Simulation summary

We ran GFN1-xTB (tight binding) on a 2D sheet of ordered MoS0.5Se1.5 (+1.6% biaxial strain in its plane) and found that its directionally averaged hole effective mass (harmonic mean) is 1.577 m_e, its energy relative to the unstrained structure is 4.898 meV per atom and its mean in-plane 2D stress (positive = tensile) is 1.480 N/m.
We ran r²SCAN on SnGeHf2O8 (Cmm2) (at 2 GPa) and found that its directionally averaged hole effective mass (harmonic mean) is 1.838 m_e.